DFT results

crystal, system, theory, remark, "shortest O-H···O hydrogen bond length, from the adsorbate's H to the acceptor [Å]", largest-magnitude change in O-H bond length on adsorption (signed) [Å], largest-magnitude change in C-H bond length on adsorption (signed) [Å], largest-magnitude change in C-O bond length on adsorption (signed) [Å]
"MeOH adsorbed on AlN(10-10), with one OH on each top Al and one H on each top N", "molecular adsorbate, areal density 1.08 nm⁻²", r²SCAN+rVV10, "the surface is metastable, as it has a lower form", 1.65, 0.032, 0.006, 0.003